Simulation summary

| formula | space group | method | average interband contribution to Im(ε) in the 800–2500 nm range |
|---|---|---|---|
| PdRh₂La₄ | I4̄2d | r2SCAN meta-GGA | 42 |
| Sr2Pd6In | C2/m | r2SCAN meta-GGA | 36 |
| ZnRu₂Hf₃ | P4/mmm | r2SCAN meta-GGA | 32 |
| Cu₂NbHfSi₄ | P4mm | r2SCAN meta-GGA | 28 |
| Sc4RhZn2Ga | R-3m | r2SCAN meta-GGA | 30 |
| ZnIr₂Nb | I4/mmm | r2SCAN meta-GGA | 12 |
| Pd₂BaAsP | I4/mmm | r2SCAN meta-GGA | 17 |
| Al₃Cu₂ | P3̄m1 | r2SCAN meta-GGA | 24 |
| AlZn₂SrGe | I4mm | r2SCAN meta-GGA | 20 |
| AgNiLaGe₂ | I4̄m2 | r2SCAN meta-GGA | 18 |
| W₂ZrB₄ | Immm | r2SCAN meta-GGA | 43 |
| IrLa₅S₄ | I4/m | r2SCAN+rVV10 | 18 |
| InCu₃Pd₄ | P4/mmm | r2SCAN meta-GGA | 28 |
| Ga₂Rh₃Ta | P4/mmm | r2SCAN meta-GGA | 23 |
| La₃CO₂ | Fddd | r2SCAN meta-GGA | 2.5 |
| LaMgGa3 | I-4m2 | r2SCAN meta-GGA | 32 |